Computed values

At the r²SCAN level, ruthenia in P4_2/mnm, #136 (rutile type, tensile loading in the [110] direction, transverse and shear stresses relaxed) (remark: run without spin, though a magnetic state lies lower at the highest stress; past the peak, where the crystal may have given way; past the first instability in r2SCAN) shows a distance between the Ru-O neighbours that the load stretches most (at 9.7% tensile strain) of 2.027 Å.